Q: What does PET-MAD-S 1.6 (machine-learned potential) give for a Sn-for-In substitution (next to 2 P and 2 Sb) in monoclinic In2Ga3P2Sb3 (Cm, monoclinic) (sublattice concentration 1/6)?
A: The ΔE_sub is 0.78 eV.

Task: estimate the DFT (r2SCAN) result for a Na-for-K substitution (site 1 of 2) in rhombohedral K3LaBr6 (R-3, rhombohedral) (sublattice concentration 1/12).
Answer: ΔE_sub 0.52 eV